| formula | symmetry | method | remark | result |
|---|---|---|---|---|
| Mn3Cr3Fe5Si5 | R3m | GGA-PBEsol | doubtful | density 7.122 g/cm³; mean distance to the nearest neighbour 2.369 Å; lattice constant a 7.879 Å; lattice constant c 9.634 Å; mean distance from Fe to its 14 nearest neighbours 2.569 Å; mean distance from Cr to its 14 nearest neighbours 2.576 Å |
| Ti4CoIr3As4 | P-43m, no. 215 | HSE | - | density 9.621 g/cm³; mean distance to the nearest neighbour 2.460 Å; lattice constant a 5.794 Å; mean distance from Ir to its 8 nearest neighbours 2.534 Å; mean distance from Co to its 8 nearest neighbours 2.435 Å |
| Fe4PdNi7 | Cmmm, no. 65 | GGA-PBEsol | - | density 9.278 g/cm³; mean distance to the nearest neighbour 2.461 Å; lattice constant a 4.994 Å; lattice constant b 15.09 Å; lattice constant c 3.517 Å; mean distance from Fe to its 12 nearest neighbours 2.492 Å |
| ordered PtTe1.5Se0.5 | Pmc21, no. 26 | GGA-PBEsol | - | density 10.10 g/cm³; mean distance to the nearest neighbour 2.620 Å; lattice constant a 3.998 Å; lattice constant b 5.146 Å; lattice constant c 13.62 Å; mean distance from Te to its 3 nearest neighbours 2.689 Å |
| Ca6SnSiO2 | Fm-3m | HSE | - | density 3.203 g/cm³; mean distance to the nearest neighbour 2.584 Å; lattice constant a 9.545 Å; mean distance from Si to its 12 nearest neighbours 3.375 Å; mean distance from Sn to its 12 nearest neighbours 3.375 Å |
| Au6In2Bi3Sb | Pm, no. 6 | r²SCAN | - | density 12.29 g/cm³; mean distance to the nearest neighbour 2.844 Å; lattice constant a 7.725 Å; lattice constant b 5.583 Å; lattice constant c 7.789 Å; β of the conventional cell 119.6 ° |
| Ca4Cd3AuZn8 | Cm, no. 8 | GGA-PBEsol | - | density 6.338 g/cm³; mean distance to the nearest neighbour 2.719 Å; lattice constant a 9.243 Å; lattice constant b 13.29 Å; lattice constant c 5.680 Å; β of the conventional cell 113.9 ° |
| Ba4Zn2As2BiSb | Pm, no. 6 | HSE | - | density 5.361 g/cm³; mean distance to the nearest neighbour 2.773 Å; lattice constant a 7.970 Å; lattice constant b 4.669 Å; lattice constant c 10.09 Å; β of the conventional cell 106.7 ° |
| ScHfZr5Ti | Amm2, no. 38 | r²SCAN | - | density 6.673 g/cm³; mean distance to the nearest neighbour 3.116 Å; lattice constant a 5.050 Å; lattice constant b 6.447 Å; lattice constant c 11.12 Å; mean distance from Zr to its 12 nearest neighbours 3.178 Å |
| Ni3CdO7 | R-3, no. 148 | HSE | - | density 5.369 g/cm³; mean distance to the nearest neighbour 1.858 Å; lattice constant a 7.364 Å; lattice constant c 15.83 Å; mean distance from Cd to its 4 nearest neighbours 2.171 Å |
| CoNiIn12 | I4/mmm, no. 139 | r²SCAN | - | density 7.654 g/cm³; mean distance from Ni to its 8 nearest neighbours 2.713 Å; mean distance from Co to its 8 nearest neighbours 2.692 Å |
| ZrHf2Ta2Co | I-4m2, no. 119 | GGA-PBEsol | - | density 13.26 g/cm³; mean distance to the nearest neighbour 2.812 Å; lattice constant a 4.438 Å; lattice constant c 22.10 Å; mean distance from Hf to its 12 nearest neighbours 2.976 Å; mean distance from Ta to its 12 nearest neighbours 2.975 Å |
| CsRbBr2F12 | R-3m | HSE | - | density 3.418 g/cm³; mean distance to the nearest neighbour 2.021 Å; lattice constant a 8.007 Å; lattice constant c 15.91 Å; mean distance from Cs to its 12 nearest neighbours 3.238 Å; mean distance from Rb to its 12 nearest neighbours 3.140 Å |
| Al4NPAs2 | Pmm2, no. 25 | r²SCAN | - | density 3.404 g/cm³; mean distance to the nearest neighbour 2.167 Å; lattice constant a 3.741 Å; lattice constant b 7.578 Å; lattice constant c 5.210 Å; mean distance from Al to its nearest neighbour 2.076 Å |
| Ag6ZnO8 | Fm-3m, no. 225 | r²SCAN | - | density 5.992 g/cm³; mean distance to the nearest neighbour 2.075 Å; lattice constant a 9.767 Å; mean distance from Ag to its 4 nearest neighbours 2.058 Å |
| ordered Zn0.5Cd0.5O2 | P21/c, no. 14 | GGA-PBEsol | - | density 6.090 g/cm³; mean distance to the nearest neighbour 1.721 Å; lattice constant a 5.083 Å; lattice constant b 5.092 Å; lattice constant c 5.095 Å; β of the conventional cell 91.03 ° |
| Al3Ga2N3As2 | C2, no. 5 | HSE | - | density 4.656 g/cm³; mean distance to the nearest neighbour 2.025 Å; lattice constant a 10.86 Å; lattice constant b 4.918 Å; lattice constant c 7.679 Å; β of the conventional cell 134.2 ° |
| ordered NiZr0.625Ti0.375 | I4/mmm, no. 139 | r²SCAN | - | density 7.306 g/cm³; mean distance to the nearest neighbour 2.638 Å; lattice constant a 6.309 Å; lattice constant c 12.21 Å; mean distance from Ti to its 8 nearest neighbours 2.725 Å; mean distance from Zr to its 8 nearest neighbours 2.704 Å |
| ordered Sc2Te2.25Se0.75 | Pm, no. 6 | r²SCAN | - | density 5.665 g/cm³; mean distance to the nearest neighbour 2.894 Å; lattice constant a 11.30 Å; lattice constant b 3.998 Å; lattice constant c 11.32 Å; β of the conventional cell 90.09 ° |
| Sr3STeSe | P2/m, no. 10 | r²SCAN | - | density 4.330 g/cm³; mean distance to the nearest neighbour 3.139 Å; lattice constant a 7.777 Å; lattice constant b 4.487 Å; lattice constant c 11.02 Å; β of the conventional cell 90.01 ° |
| Ba4Y4SbAs3 | Amm2, no. 38 | r²SCAN | - | density 5.314 g/cm³; mean distance to the nearest neighbour 3.224 Å; lattice constant a 6.696 Å; lattice constant b 6.692 Å; lattice constant c 17.46 Å; mean distance from As to its 4 nearest neighbours 3.068 Å |
| Ga6NSb3As2 | Pm | r²SCAN | - | density 5.552 g/cm³; mean distance to the nearest neighbour 2.358 Å; lattice constant a 7.004 Å; lattice constant b 4.058 Å; lattice constant c 9.970 Å; β of the conventional cell 90.09 ° |
| Cs2PtF4Br2 | I4/mmm, no. 139 | HSE | - | density 5.009 g/cm³; mean distance to the nearest neighbour 2.393 Å; lattice constant a 7.312 Å; lattice constant c 8.640 Å; mean distance from Br to its nearest neighbour 2.453 Å |
| V4Co3Os | Im-3m, no. 229 | GGA-PBEsol | - | density 9.719 g/cm³; mean distance to the nearest neighbour 2.511 Å; lattice constant a 5.799 Å; mean distance from Co to its 8 nearest neighbours 2.511 Å; mean distance from Os to its 8 nearest neighbours 2.511 Å |